First-principles data

| Formula | Symmetry | Case | Theory | Remark | Result |
|---|---|---|---|---|---|
| NaMg2AlS4 | I-42m | (100) surface, 9.0 Å film | HISS | - | calculated band gap 3.45 eV |
| NbSe2IBr | P-1 | sheet, 4 layers | r²SCAN+rVV10 | - | electron affinity 4.17 eV |
| Hf2ZrCr2N5 | R-3m | neutral Hf-on-Zr antisite, 40-atom cell | r²SCAN+rVV10 | - | density of states within about 0.4 eV of the Fermi level 0.279 states/eV per atom; spin polarisation near the Fermi level 3.27 %; net spin moment of the cell 21.85 μB; largest spin moment on one atom 2.577 μB |
| BeTlBr₃ | C2/m | (001)-oriented surface, 21.7 Å film | r2SCAN | - | calculated band gap 4.03 eV |
| MgAl₂O₄ | Cmcm | Ag at the Mg position, 1 in 10 | evGW0@r²SCAN | doubtful | calculated widest gap near the Fermi level 3.659 eV |
| GdScGe | I4/mmm | - | PBEsol | - | volume 22.8 Å³ per atom |
| MgV₂O₆ | C2/c | (001)-oriented surface, 8.1 Å film | r2SCAN | - | ionization potential 8.57 eV |
| InAlPSb | P3m1 | (11-20) surface, 8.5 Å film | mBEEF | - | ionization potential 5.32 eV |
| WMoSSe₃ | Pmm2 | Cl at the S position, 1 in 8 | PBEsol+DMFT | - | largest lasting moment of a d shell in the paramagnet 0.403 μB; largest instantaneous moment of a d shell 1.792 μB |
| MoInO₄ | I4₁md | - | MACE-MPA-0 (machine-learned potential) | - | shear modulus (Hill average) 61.55 GPa; Young's modulus (Hill average) 165.9 GPa; elastic constant C11 306.9 GPa; elastic constant C12 50.90 GPa; elastic constant C13 157.9 GPa; elastic constant C33 332.3 GPa |
| Cs₂Li₂ThSe₄ | C2/m | neutral Li-on-Se antisite (3-fold site), 27-atom cell | PBEsol | doubtful: the moment doesn't fit the electron count, so bands are partly filled on this k-mesh | net spin moment of the cell 0.759 μB; largest spin moment on one atom 0.102 μB |
| MgHg4STe4 | Imm2 | - | PET-OMat-S (machine-learned potential) | - | bulk modulus 35 GPa |
| Ba3Ta2TiO9 | P-3m1 | Cl substituting for O (next to 2 Ta), 1 in 27 | PBEsol | - | density of states within about 0.4 eV of the Fermi level 0.254 states/eV per atom |
| MgZn2Te3 | I-4m2 | neutral Te vacancy (next to 4 Zn), 30-atom cell | HSE06 | - | calculated widest gap near the Fermi level 2.390 eV; calculated gap between filled and empty levels 2.390 eV |
| InGa4Al3N8 | Pm | O substituting for N (site 3 of 8), 1 in 16 | r2SCAN | - | calculated widest gap near the Fermi level 1.920 eV; calculated gap between filled and empty levels 0.000 eV |
| Ba₄Mo₂S₅O₃ | C2/m | - | PBEsol | doubtful: the cell and its end members may not have kept one structure | energy of mixing from Ba2MoO4 and Ba2MoS4 in the I4/mmm structure 14.18 meV/atom |
| Zr₃S₂Se₄ | C2/m | sheet, 1 layer | GLLB-SC | doubtful | mean electron mass 0.45 electron masses |
| Nb₃WC₄ | R3̄m | (112̄0)-oriented surface, 6.3 Å film | PBEsol | - | surface energy 3.15 J/m² |
| Ge11Si | P1 | neutral Si-on-Ge antisite (site 2 of 6), 36-atom cell | r2SCAN | - | mean outward shift of the defect site's first shell of neighbours -0.040 Å; largest shift of a host atom 0.040 Å |
| Ba8Ca | I4/mmm | (101) surface, 11.2 Å film | r2SCAN | - | mean distance to the nearest neighbour 4.264 Å; distance between the film's outermost nuclei 9.751 Å; shortest distance between two atoms 4.139 Å |
| VWMoRu | F4̄3m | (110)-oriented surface, 10.8 Å film | SevenNet-l3i5 (machine-learned potential) | - | surface energy 2.29 J/m² |
| AgCd₂TlS₄ | I4̄2m | - | WC | - | energy of formation -0.39 eV per atom |
| NbW₃Se₇Te | P3m1 | S at the Se position (site 4 of 7), 1 in 21 | rVV10 | - | substitution energy -0.65 eV |
| MgZr₂Au₃ | - | (101) film, about 12 Å thick ({301} on the underlying tetragonal axes), with Ag for the outermost Au | HISS | - | work function 3.73 eV |
| Zr₂Ru₃PdSi₃ | Amm2 | (010)-oriented surface, 16.3 Å film | r²SCAN+D3(BJ) | - | calculated band gap 0.00 eV |
| Pt₂CuGa | I4/mmm | neutral Ga-on-Cu antisite, 32-atom cell | rev-vdW-DF2 | - | density of states within about 0.4 eV of the Fermi level 0.247 states/eV per atom |
| Au₃Al₂ | R3̄m | neutral Au vacancy (12-fold site), 35-atom cell | SOGGA | - | density of states within about 0.4 eV of the Fermi level 0.330 states/eV per atom |
| TiMnRh₂ | P4/mmm | - | PBEsol | - | lattice constant a 3.075 Å; lattice constant c 5.937 Å; density 9.131 g/cm³; mean distance to the nearest neighbour 2.625 Å; shortest distance between two atoms 2.618 Å |
| Pd3Zn2Al2 | R-3m | (0001) surface, 20.4 Å film | r²SCAN-L | doubtful: it includes the strain energy of another functional's geometry | surface energy 1.13 J/m² |
| Li₂O | - | (311) film, about 14 Å thick, with Ag for the outermost Li | r2SCAN | - | electron affinity 3.45 eV |
| ScZr3Cu4 | P4/mmm | (110) surface, 11.3 Å film | optB88-vdW | - | density of states within about 0.2 eV of the Fermi level 1.162 states/eV per atom |
| Pt₆Cu₅As | Immm | (001)-oriented surface, 11.8 Å film | SevenNet-0 (machine-learned potential) | - | surface energy 1.75 J/m² |